Task: estimate the a fit to the RPA's screening (on r2SCAN's bands) result for Zn5Te4S (P3m1).
Answer: inverse screening length μ 1.18 Å⁻¹